When tetradymite-type Sb2SeTe2 is calculated with LDA, the computed gap between filled and empty levels is 0.028 eV.

When LaCrCl5F (space group I4mm, no. 107) is calculated with r2SCAN+rVV10, the volume is 30.0 Å³/atom.